First-principles data

GGA-PBEsol run on orthorhombic strontium stannate in Imma, No. 74, (100) biaxial strain, ε = +2% finished: calculated VBM–CBM gap = 1.53 eV [measured: unstrained SrSnO3 (Pnma): band gap 4.16 eV]
r2SCAN+D3(BJ) run on rhombohedral tin diselenide in R3m, No. 160, P = 0.5 GPa finished: cell parameter a = 3.782 Å, cell length c = 17.88 Å, mass density = 6.223 g/cc, average nearest-neighbor distance = 2.770 Å, average distance from the Sn site to its 6 nearest neighbors = 2.771 Å [measured: SnSe2 (trigonal, P-3m1) at ambient pressure: density 6.01 g/cm³]
MACE-MPA-0 (machine-learned potential) run on CoAg5 in P4/mmm finished: cell volume per atom = 16.9 Å³ per atom
GGA-PBEsol run on monoclinic ordered Ge₂.₅Si₂.₅C in Cm, No. 8, [010] axis strained uniaxially by +0.8% finished: calculated VBM–CBM gap = 0.00 eV
PET-MAD-S 1.6 (machine-learned potential) run on Ag2AlGaSe4 in I-4, -0.8% biaxial strain in the (001) plane finished: cell volume per atom = 24.6 Å³ per atom
HSE06 hybrid DFT run on tetragonal Hf-V-Rh compound Hf₃VRh₄ in I4/mmm, No. 139 finished: magnetization M = 0.36 Bohr magnetons per atom
DFT-LDA run on orthorhombic Al₃N₂As in Cmc2₁, No. 36, (001) biaxial strain, ε = +1.5% finished: electron band mass = 0.33 m_0
GGA-PBEsol run on ZnSnSe in R3m finished: ΔHf = 0.17 eV atom⁻¹
vdW-DF-cx run on tetragonal Rh-Pt compound RhPt₈ in I4/mmm, No. 139, uniaxial ε_[001] = +1.5%, ε⊥ = 0 finished: D(E) averaged from about 0.2 eV below to about 0.2 eV above EF = 1.949 states/eV per atom
HSE06+D3 run on triclinic PdO₂F₂ in P1̄, No. 2, P = 0.5 GPa finished: cell volume per atom = 12.6 Å³ per atom
r2SCAN meta-GGA run on Ba2AlSnAs in P21/m (remark: doubtful: the gap is so narrow that the bands may be inverted) finished: reciprocal of the direction-averaged inverse hole effective mass = 0.215 m_0
GGA-PBEsol run on tetragonal lanthanum zirconium oxide La₂ZrO₂ in I4/mmm, No. 139 finished: ΔHf = -1.84 eV atom⁻¹